Computed values

We ran DFT (PBEsol) on CaBi₂ZrO₆ [No. 146] (at 3 GPa) (remark: without LO-TO splitting) and found that its top optical phonon is 645 cm-1.
When Mg2BeS3 [Cc] is calculated with HSE06 hybrid DFT, the calculated band gap is 4.41 eV.
When TiNbWN₃ [No. 174] is calculated with PBEsol+DMFT, the calculated band gap is 0.00 eV.
We ran HSE06 hybrid DFT on YRhH₆ [No. 166] and found that its calculated smallest direct gap is 2.986 eV, its hole mass (harmonic mean over directions) is 0.256 m_e, its shear modulus (Hill average) is 49.26 GPa, its Young's modulus (Hill average) is 122.9 GPa, its elastic constant C11 is 169.5 GPa and its elastic constant C12 is 43.60 GPa.
When ZrTiCo₂Cu₂In₂ [No. 115] ((110) in-plane biaxial strain of +0.8%) is calculated with DFT (PBEsol), the density of states within about 0.2 eV of the Fermi level is 0.914 states/eV per atom, the energy relative to the unstrained cell is 0.997 meV/atom and the mean in-plane stress, positive in tension is 1.333 GPa.
When Na2ZnOTe [P4/mmm] is calculated with DFT (PBEsol) (remark: without LO-TO splitting), the top optical phonon is 451 cm-1.
When MgZnGa [F-43m] is calculated with PET-OMAD-S (machine-learned potential), the volume is 18.7 Å³/atom.
We ran PET-OMAD-S (machine-learned potential) on CuCdGaS₃ [No. 8] ((001) in-plane biaxial strain of -1.5%) (remark: without LO-TO splitting) and found that its top optical phonon is 367 cm-1.
We ran DFT (PBEsol) on CoCuSn₄ [No. 123] and found that its energy of formation is -0.07 eV/atom.
We ran DFT (PBEsol) on BaSr₃N₄Cl₂ [No. 1] and found that its density of states within about 0.4 eV of the Fermi level is 0.383 states/eV per atom, its shear modulus (Hill average) is 23.54 GPa, its Young's modulus (Hill average) is 60.37 GPa, its highest zone-centre vibration of the computed cell is 1297 cm⁻¹, its energy of mixing from Sr2N2Cl and Ba2N2Cl in the C2/c structure is 6.741 meV/atom and its Poisson's ratio (Hill average) is 0.282.
When Ta₂RuAl [No. 71] (in the unit cell of Mo₂RuAl) is calculated with r2SCAN meta-GGA, the electron-phonon coupling constant λ is 0.459 and the electrons' mean free path at 300 K is 6.788 nm.
When LiSrCuCl₅F [No. 1] is calculated with HSE06 hybrid DFT, the calculated band gap is 1.38 eV.
When AgInCl₄ [No. 82] (at 3 GPa) is calculated with DFT-LDA, the volume is 22.6 Å³/atom.
When rock-salt ZnO [Fm-3m] is calculated with B3PW91, the calculated band gap is 2.99 eV. As measured, ZnO (P63mc) has a band gap of 3.2 eV (300 K).
We ran DFT (PBEsol) on BaHfV₂O₈ [No. 164] (remark: without LO-TO splitting) and found that its top optical phonon is 983 cm-1.
We ran PBEsol0 on Ga₂AlAsTe₃ [No. 8] and found that its calculated smallest direct gap is 1.338 eV.